DFT results

| Compound | Symmetry | Case | Method | Remark | Result |
|---|---|---|---|---|---|
| Cs2RuBr2Cl4 | I4/mmm | - | PBEsol+DMFT | - | maximum PM-phase persistent d-shell moment 1.755 Bohr magnetons; highest instantaneous on-site magnetic moment of the d electrons 2.138 Bohr magnetons |
| Zr4InGa intermetallic | C2/m | - | AM05 | doubtful: it includes the strain energy of another functional's geometry | E_form -0.33 eV atom⁻¹ |
| tantalum ruthenium silicide TaRu5Si4 | P4/mmm | pressure: 4 GPa | r2SCAN+SOC | - | density of states N(E) averaged over approximately E_F ± 0.2 eV 0.341 states/eV per atom |
| lead tin sulfide PbSnS2 | R-3m | - | hybrid DFT (HSE06) | - | calculated direct gap E_g,dir 0.265 eV |
| CdY2Ag intermetallic | P4/mmm | under biaxial strain of +1.2% in the (001) plane | HISS | - | frequency of the lowest Γ-point optical mode (negative values denote imaginary frequencies) 69.02 1/cm |
| Hf2Zr2O | P-3m1 | - | HSE12s | - | density of states N(E) averaged over approximately E_F ± 0.2 eV 0.549 states/eV per atom |
| Nb3Ru4Ag intermetallic | I4/mmm | - | DFT-PBEsol | - | E_form -0.13 eV atom⁻¹ |
| Mg2Hg2Se3Te | P3m1 | - | DFT-PBEsol | - | bulk modulus B 45 GPa |
| Sr4AgAs | P2/m | - | HSE06+D3(BJ) | - | θ_D from elastic constants 139.5 K |
| zirconium titanium platinum selenide ZrTiPtSe6 | P3m1 | - | DFT (r2SCAN) | - | calculated E_g 0.00 eV |
| TiRhAl2 intermetallic | I4/mmm | pressure: 4.5 GPa | HISS | without LO-TO splitting | highest-frequency Γ mode without LO–TO splitting 363 1/cm |
| B2 RuAl | Pm-3m | -1.5% uniaxial strain along [111] | vdW-DF-cx | - | resistivity–mean free path product in the basal plane 5.556 10⁻¹⁶ Ω m²; (ρλ)_c 5.478 10⁻¹⁶ Ω m²; total energy per atom referenced to zero strain 3.343 meV per atom; uniaxial tensile stress (negative in compression) -5.493 GPa |